Calculated properties

A C-for-Al substitution in 2H-AlN (total magnetization (μB): 1 for q = 0, 0 for q = -1) was studied in DD-r2SCAN (remark: such barriers missed their lab check, and real ones can be far lower), where its ΔE_b for electron capture, q = 0 (classical, from potential energy curves along the configuration coordinate) equals 0.02 eV, its E_b (Marcus), electron capture, q = 0 equals 0.01 eV and its Marcus barrier for hole capture in charge state -1 equals 1.15 eV.

A C–H defect pair (C_O–H_i) in ordered Hf0.5Zr0.5O2 (Pc) (1Hf+2Zr-coordinated O site (mean 2.11 Å), net spin polarization 0 μB in the +1 charge state and 1 μB in the 0 charge state) was studied in DFT-HSE06 (remark: a lower electronic state was found; one charge is never the lowest (negative U); the carrier changes its orbital on the way; one vibration describes it poorly; the host also self-traps holes; such barriers missed their lab check, and real ones can be far lower), where its classical activation energy for hole capture at charge 0, from the CC diagram equals 0.24 eV.

Within DD-r2SCAN, a P-for-O substitution in cassiterite (SnO2) (total magnetization (μB): 1 for q = +4, 0 for q = +3) (remark: it has rearranged away from the named sites; one charge is never the lowest (negative U); the same atoms are lower as another defect; an unsure charge correction; such barriers missed their lab check, and real ones can be far lower) is found to have a classical activation energy for hole capture at charge +3, from the CC diagram of 1.87 eV.

Within HISS, Pt on Si's site next to interstitial O in diamond cubic Si (Fd-3m) (net spin 0 μB at charge 0 and 1 μB at charge -1) (remark: such barriers missed their lab check, and real ones can be far lower) is found to have a ΔE_b for electron capture, q = 0 (classical, from potential energy curves along the configuration coordinate) of 0.10 eV, an E_b (Marcus), electron capture, q = 0 of 0.08 eV and a Marcus barrier for hole capture in charge state -1 of 1.66 eV.

A Pd-for-Ga substitution in beta-Ga2O3 (Ga site with 6 O ligands, mean bond length 2.00 Å, net spin moment 1 μB when the charge is 0 and 2 μB when it is -1) was studied in DFT-HSE06 (remark: such barriers missed their lab check, and real ones can be far lower), where its ΔE_b for electron capture, q = 0 (classical, from potential energy curves along the configuration coordinate) equals 0.01 eV and its E_b (Marcus), electron capture, q = 0 equals 0.01 eV.

C on O's site next to a vacancy of O in alpha-Al2O3 (R-3c) (net spin 1 μB at charge -1 and 0 μB at charge -2, in a metastable form at charge -2) was studied in DD-r2SCAN (remark: such barriers missed their lab check, and real ones can be far lower), where its ΔE_b for electron capture, q = -1 (classical, from potential energy curves along the configuration coordinate) equals 0.80 eV and its E_b (Marcus), electron capture, q = -1 equals 0.75 eV.

An As–B defect pair (As_N–B_Ga) in wurtzite GaN (total magnetization (μB): 0 for q = +2, 1 for q = +1) was studied in DD-r2SCAN (remark: one vibration describes it poorly; such barriers missed their lab check, and real ones can be far lower), where its classical activation energy for hole capture at charge +1, from the CC diagram equals 0.01 eV.

Within HISS, Bi on Y's site in cubic Y2O3 (Ia-3) (on the Y site with 6 O neighbours at a mean 2.28 Å, net spin 0 μB at charge +2 and 1 μB at charge +1) (remark: one charge is never the lowest (negative U); the host also self-traps holes; such barriers missed their lab check, and real ones can be far lower) is found to have a classical activation energy for hole capture at charge +1, from the CC diagram of 0.26 eV and a Marcus barrier for hole capture in charge state +1 of 0.20 eV.

A Ga–vacancy defect pair (Ga_In–V_In) in cubic In2O3 (In sites: CN = 6 to O, d_avg = 2.19 Å, and CN = 6 to O, d_avg = 2.19 Å, M = 1 μB (q = -2), 0 μB (q = -3), metastable at q = -3) was studied in DFT-HSE06 (remark: one charge is never the lowest (negative U); the carrier changes its orbital on the way; the host also self-traps holes; from an extrapolated curve; such barriers missed their lab check, and real ones can be far lower), where its classical activation energy for hole capture at charge -3, from the CC diagram equals 0.25 eV.

A C–O defect pair (C_i–O_i) in 4H-SiC (total magnetic moment 0 μB for q = 0 and 1 μB for q = -1, metastable configuration at q = 0) was studied in HISS (remark: such barriers missed their lab check, and real ones can be far lower), where its ΔE_b for electron capture, q = 0 (classical, from potential energy curves along the configuration coordinate) equals 0.48 eV, its E_b (Marcus), electron capture, q = 0 equals 0.50 eV, its classical activation energy for hole capture at charge -1, from the CC diagram equals 1.41 eV and its Marcus barrier for hole capture in charge state -1 equals 1.06 eV.

Within DD-r2SCAN, a B–C defect pair (B_Si–C_Si) in β-Si3N4 (total magnetic moment 2 μB for q = +1 and 1 μB for q = 0, metastable configuration at q = +1) (remark: from an extrapolated curve; such barriers missed their lab check, and real ones can be far lower) is found to have a classical activation energy for hole capture at charge 0, from the CC diagram of 0.00 eV and a Marcus barrier for hole capture in charge state 0 of 0.01 eV.

Within HISS, a Zr–H defect pair (Zr_Si–H_i) in α-quartz SiO2 (total magnetic moment 1 μB for q = 0 and 0 μB for q = -1, metastable configuration at q = 0) (remark: one charge is never the lowest (negative U); one vibration describes it poorly; such barriers missed their lab check, and real ones can be far lower) is found to have a ΔE_b for electron capture, q = 0 (classical, from potential energy curves along the configuration coordinate) of 0.27 eV and an E_b (Marcus), electron capture, q = 0 of 0.17 eV.

A Co-for-Ge substitution in tetragonal GeO2 (total magnetic moment 2 μB for q = -1 and 3 μB for q = -2, metastable configuration at q = -1) was studied in DD-r2SCAN (remark: a lower electronic state was found; from an extrapolated curve; such barriers missed their lab check, and real ones can be far lower), where its classical activation energy for hole capture at charge -2, from the CC diagram equals 0.87 eV.

Within DD-r2SCAN, a N-for-O substitution in anatase TiO2 (total magnetization (μB): 0 for q = +7, 1 for q = +6) (remark: it has rearranged away from the named sites; the same atoms are lower as another defect; one charge is never the lowest (negative U); an unsure charge correction; one vibration describes it poorly; from an extrapolated curve; such barriers missed their lab check, and real ones can be far lower) is found to have a ΔE_b for electron capture, q = +7 (classical, from potential energy curves along the configuration coordinate) of 0.05 eV.

An Ag-for-Ti substitution in tetragonal SrTiO3 (total magnetization (μB): 1 for q = -2, 0 for q = -3) was studied in DFT-r2SCAN (remark: depends on the cell's size; may include a distortion of the host itself; such barriers missed their lab check, and real ones can be far lower), where its ΔE_b for electron capture, q = -2 (classical, from potential energy curves along the configuration coordinate) equals 0.01 eV, its E_b (Marcus), electron capture, q = -2 equals 0.01 eV and its Marcus barrier for hole capture in charge state -3 equals 0.19 eV.

Within DFT-r2SCAN, a Ti-for-Zr substitution in monoclinic ZrO2 (P21/c) (total magnetization (μB): 0 for q = 0, 1 for q = -1) (remark: from an extrapolated curve; such barriers missed their lab check, and real ones can be far lower) is found to have a ΔE_b for electron capture, q = 0 (classical, from potential energy curves along the configuration coordinate) of 0.00 eV and an E_b (Marcus), electron capture, q = 0 of 0.00 eV.